DFT results

Task: estimate the PBEsol result for Cd8S6TeSe (space group #6) (remark: doubtful).
Answer: static dielectric constant ε0 10

Task: estimate the PBEsol result for LuScAs2O8 (space group #119) (under +4.5% shear between [001] and [100]).
Answer: static dielectric constant ε0 12

Task: estimate the r2SCAN result for Cd3Mg4S6Se (space group #160).
Answer: static dielectric constant ε0 7

Task: estimate the PBEsol result for Ba2HgTe2F2 (space group #115) (remark: doubtful).
Answer: static dielectric constant ε0 15

Q: What does PBEsol give for In2LuAlS6 (space group #146)?
A: The static dielectric constant ε0 is 19.

Task: estimate the r2SCAN result for Na2H2SSe (space group #6).
Answer: static dielectric constant ε0 8

Q: What does PBEsol give for Li2CdI4 (space group #111)?
A: The static dielectric constant ε0 is 6.

Q: What does r2SCAN give for NaScAg2Cl6 (space group #146) ((0001) in-plane biaxial strain of +1.5%)?
A: The static dielectric constant ε0 is 10.